Computed values

Crystal & Symmetry & System & Functional & Remark & Result \\
\hline
HfSiO4 & I41/amd & W on Hf's site & r²SCAN with HSE06 band edges & spin-orbit coupling matters here, and is left out; less sure for a partly filled d or f shell; the host's gap may be too narrow & transition level above valence band (+2/+1) 2.66 eV; transition level below conduction band (+2/+1) 4.58 eV; transition level above valence band (+1/0) 3.97 eV; transition level below conduction band (+1/0) 3.28 eV; transition level above valence band (0/-1) 5.33 eV; transition level below conduction band (0/-1) 1.92 eV \\
alpha-alumina & - & interstitial Fe atom (Fe(i)), spin magnetic moments of 2 and 3 μB in charge states +2 and +1, respectively, metastable in charge state +2 & HISS & a lower electronic state was found; this method missed its lab check & transition level above valence band (+2/+1) 4.77 eV; transition level below conduction band (+2/+1) 4.68 eV \\
4H-SiC & P63mc & vacancy of Si next to interstitial F, in its lowest form at each charge & HSE06 & the spin is unsure; its two charges lie on unlike sites or axes; not checked against measurements & transition level above valence band (-1/-2) 2.58 eV; pressure coefficient of the transition level's height above the valence band (-1/-2) 11 meV/GPa; pressure coefficient of the transition level's depth below the conduction band (-1/-2) -9 meV/GPa \\
rhombohedral LaAlO3 & R-3c & B on O's site & r²SCAN with HSE06 band edges & r2SCAN misplaces the host's 4f levels; the host's gap may be too narrow & transition level above valence band (-2/-3) 4.82 eV; transition level below conduction band (-2/-3) 0.50 eV \\
wurtzite gallium nitride & P6_3mc & Si–vacancy complex (Si(Ga)–Vac(Ga)), M_tot = 1 μ_B at q = -1, M_tot = 0 μ_B at q = -2 & HSE06 & - & transition level above valence band (-1/-2) 1.87 eV; transition level below conduction band (-1/-2) 1.34 eV \\
NH3 on Se's site in free-standing monolayer 2H-WSe2 & - & - & r²SCAN+rVV10 with spin–orbit coupling & such values missed their lab check & transition level above valence band (+2/+1) -0.25 eV; transition level below conduction band (+2/+1) 1.66 eV; transition level relative to the vacuum level (+2/+1) -5.34 eV \\
HfZrO4 & Pc & La on Hf's site next to W on Hf's site, an ordered alloy, in its lowest form at each charge & DD-r²SCAN & its two charges lie on unlike sites or axes; not checked against measurements & transition level above valence band (0/-1) 3.99 eV; pressure coefficient of the transition level's height above the valence band (0/-1) 15 meV/GPa; pressure coefficient of the transition level's depth below the conduction band (0/-1) -1 meV/GPa \\
MgO & Fm-3m & Bi on Mg's site & DD-RSH-CAM & spin-orbit coupling matters here, and is left out; a charge may not be stable; the host's gap may be too wide & transition level above valence band (-1/-2) 7.77 eV; transition level below conduction band (-1/-2) 0.75 eV; transition level above valence band (-2/-3) 7.96 eV; transition level below conduction band (-2/-3) 0.57 eV \\